DFT results

| crystal | space group | system | functional | distance from Hf to O (the 3 nearest O) [Å] | stretching force constant between Hf and O (the 3 nearest O) [eV/Å²] | distance from Hf to O (the 4th to 6th nearest O) [Å] | stretching force constant between Hf and O (the 4th to 6th nearest O) [eV/Å²] |
|---|---|---|---|---|---|---|---|
| alpha-Al2O3 | R-3c | Hf_Al, charge state -1 | DFT (r2SCAN) | 2.02 | 13.1 | 2.21 | 4.7 |